We ran r²SCAN on HSE06 geometries on Cu on the B site in BN [F-43m] (charge -1, spin 1/2, about Cs symmetry, nucleus: B with 4 N at 1.49 to 1.58 Å, 2.6 Å from the atom with the most spin) (remark: in a test radical the isotropic part was over 25% off the all-electron value) and found that its ¹¹B isotropic HFCC is 0.68 MHz and its ¹¹B anisotropic hyperfine constant b (A∥ = a + 2b) is 1.23 MHz.